Calculated properties

Compound	Case	Theory	Remark	Result
amorphous InGaZnO4	O atom (neighbours Ga at 1.95 Å (which has 4 O), Zn at 2.11 Å (4 O), Zn at 2.17 Å (5 O), In at 2.20 Å (5 O); 2.24 Å from the defect) at an O vacancy (charge +2; the missing O was bonded to 1 In, 1 Ga and 2 Zn; nearest metals Zn at 1.9 Å, Ga at 2.4 Å, Zn at 2.5 Å, In at 2.6 Å and Ga at 3.4 Å)	r²SCAN	such values missed their lab check; a learned potential made the glass; includes a lasting rearrangement of the glass	quadrupole coupling C_Q of ¹⁷O -2.98 MHz; field-gradient asymmetry η 0.53
amorphous In-Ga-Zn oxide (In:Ga:Zn = 2:1:1)	O atom (bonded to 1 In and 3 Zn at 1.94 to 2.18 Å), defect-free, quenched sample 3	HSE06 on r2SCAN geometries	such values missed their lab check; a learned potential made the glass	quadrupole coupling C_Q of ¹⁷O -1.84 MHz
amorphous In-Ga-Zn-O (In:Ga:Zn = 1:1:2)	O atom (bonded to 2 In and 2 Zn; 3.97 Å from the defect) at interstitial H (charge +1; as a hydroxyl; nearest metals Zn at 2.2 Å, Zn at 2.5 Å, In at 2.6 Å, In at 2.8 Å and In at 2.8 Å)	LAK on r2SCAN geometries	such values missed their lab check; a learned potential made the glass; the sign means little, as η is near 1	quadrupole coupling C_Q of ¹⁷O 1.18 MHz
amorphous Ga2O3	O atom (bonded to 3 Ga; 2.55 Å from the defect) at interstitial H (charge -1; as H on metal; nearest metals Ga at 1.6 Å, Ga at 1.9 Å, Ga at 2.8 Å, Ga at 2.9 Å and Ga at 2.9 Å)	LAK on r2SCAN geometries	such values missed their lab check; a learned potential made the glass; usually not the lowest form at this charge	quadrupole coupling C_Q of ¹⁷O 5.69 MHz
amorphous In-Ga-Zn-O (In:Ga:Zn = 4:2:3)	O atom (bonded to 2 In, 1 Ga and 1 Zn at 1.92 to 2.29 Å), defect-free, quenched sample 5	HSE06 on r2SCAN geometries	such values missed their lab check; a learned potential made the glass	quadrupole coupling C_Q of ¹⁷O 3.86 MHz